Formula, Space group, System, Method, Remark, γ_surf [J m-2]
Li5Al4(01-13) surface, "P-3m1, no. 164", -, r²SCAN, -, 0.85
CrNiSb2(02-21) surface, "P-3m1, no. 164", -, r²SCAN, -, 0.90
Nb2RhC, R-3m, (10-11) surface, GGA-PBEsol, -, 2.45
Li3NiIr5Zn, P1, (10-1) surface, r²SCAN, -, 1.76
HfZrO(12-2) surface, "P2_1/c, no. 14", -, r²SCAN, -, 2.04
Hf3TeS5, P31m, (2-1-13) surface, r2SCAN+rVV10, -, 0.51
CuBe2AlS4(110) surface, "I-4, no. 82", -, r²SCAN, -, 1.08
InSn2Cl5, I4/mcm, (101) surface, r2SCAN+rVV10, -, 0.22
LiScAu6, Fm-3m, (110) surface, r²SCAN, -, 1.01
Mg2GaSbN4(213) surface, "I-4, no. 82", -, r²SCAN, may be polar, 2.02
SiPF7, P1, "(100) surface, another cut", r2SCAN+rVV10, -, 0.11
Au2Zn3, P-3m1, (02-21) surface, r2SCAN+rVV10, -, 1.14